Simulation summary

| Compound | System | Method | Remark | Isotropic ⁶⁷Zn hyperfine coupling [MHz] | Principal ⁶⁷Zn hyperfine value (smallest in size) [MHz] | Principal ⁶⁷Zn hyperfine value (middle in size) [MHz] | Principal ⁶⁷Zn hyperfine value (largest in size) [MHz] |
|---|---|---|---|---|---|---|---|
| non-crystalline Ga-Zn oxide of metal composition Ga:Zn = 1:5 | Zn atom (neighbours O at 1.94, 1.96 and 1.98 Å; nearest metal Ga at 2.80 Å; 1.84 Å from the defect) at an O vacancy (charge +1; the missing O was bonded to 1 Ga and 3 Zn; nearest metals Ga at 1.7 Å, Zn at 1.8 Å, Zn at 2.8 Å, Zn at 2.8 Å and Zn at 3.1 Å) | LAK on r²SCAN geometries | not checked against measurements; a learned potential made the glass; the isotropic part lacks core polarization; this form is never the stable one in HSE06 | 93.0 | 80.0 | 85.0 | 113 |
| InGaZnO4 (amorphous) | Zn atom (neighbours O at 1.95, 1.98 and 2.02 Å; nearest metal Ga at 2.79 Å; 3.61 Å from the defect) at an O vacancy (charge +1; the missing O was bonded to 2 Ga and 1 Zn; nearest metals Ga at 2.3 Å, Zn at 2.7 Å, Ga at 3.2 Å, Ga at 3.3 Å and Zn at 3.5 Å) | HSE06 on r²SCAN geometries | not checked against measurements; a learned potential made the glass; the isotropic part lacks core polarization; this form is never the stable one in HSE06 | 207 | 196 | 200 | 225 |
| non-crystalline Ga-Zn oxide of metal composition Ga:Zn = 1:2 | Zn atom (neighbours O at 1.93, 1.97 and 2.02 Å; H at 2.25 Å; nearest metal Zn at 2.89 Å; 2.18 Å from the defect) at an O vacancy holding one H (charge 0; as H on metal; the missing O was bonded to 1 Ga and 3 Zn; nearest metals Ga at 1.8 Å, Zn at 2.1 Å, Zn at 2.2 Å, Zn at 3.0 Å and Ga at 3.3 Å) | HSE06 on r²SCAN geometries | not checked against measurements; a learned potential made the glass; the isotropic part lacks core polarization; this form is never the stable one in HSE06 | 87.5 | 81.8 | 86.5 | 94.1 |
| In-Ga-Zn oxide (amorphous, 1:3:6 metal atomic ratio) | Zn atom (neighbours O at 1.94, 1.97, 1.97 and 2.15 Å; nearest metal Ga at 2.73 Å; 2.83 Å from the defect) at an O vacancy (charge +1; the missing O was bonded to 1 In, 1 Ga and 2 Zn; nearest metals Zn at 1.8 Å, Zn at 1.9 Å, Ga at 2.3 Å, In at 2.5 Å and Zn at 2.8 Å) | LAK on r²SCAN geometries | not checked against measurements; a learned potential made the glass; the isotropic part lacks core polarization; this form is never the stable one in HSE06 | -8.2 | -5.5 | -9.1 | -10.0 |
| amorphous In-Ga-Zn oxide (In:Ga:Zn = 1:1:2) | Zn atom (neighbours O at 1.89, 1.89 and 1.98 Å; nearest metal Zn at 2.65 Å; 4.63 Å from the defect) at an O vacancy holding one H (charge 0; as H on metal; the missing O was bonded to 1 In, 1 Ga and 2 Zn; nearest metals Zn at 1.9 Å, Ga at 2.0 Å, In at 2.1 Å, Zn at 2.3 Å and Zn at 3.4 Å) | HSE06 on r²SCAN geometries | not checked against measurements; a learned potential made the glass; it may ionize in a larger cell; the isotropic part lacks core polarization; this form is never the stable one in HSE06 | 79.1 | 71.9 | 72.9 | 92.5 |
| In-Ga-Zn oxide (amorphous, 1:1:4 metal atomic ratio) | Zn atom (neighbours O at 1.97, 1.98, 1.99 and 2.01 Å; nearest metal Ga at 2.83 Å; 5.25 Å from the defect) at an O vacancy holding one H (charge 0; as H on metal; the missing O was bonded to 4 Zn; nearest metals Zn at 1.5 Å, Zn at 2.3 Å, Zn at 2.9 Å, Zn at 3.1 Å and Zn at 3.2 Å) | LAK on r²SCAN geometries | not checked against measurements; a learned potential made the glass; it may ionize in a larger cell; the isotropic part lacks core polarization; this form is never the stable one in HSE06 | 25.7 | 25.1 | 25.2 | 27.0 |
| non-crystalline Ga-Zn oxide of metal composition Ga:Zn = 1:1 | Zn atom (neighbours O at 1.98, 1.99, 2.02 and 2.09 Å; nearest metal Ga at 2.98 Å; 4.38 Å from the defect) at an O vacancy (charge +1; the missing O was bonded to 4 Zn; nearest metals Zn at 1.9 Å, Zn at 1.9 Å, Zn at 2.1 Å, Zn at 2.8 Å and Ga at 3.3 Å) | LAK on r²SCAN geometries | not checked against measurements; a learned potential made the glass; the isotropic part lacks core polarization; this form is never the stable one in HSE06 | 12.9 | 12.3 | 12.7 | 13.8 |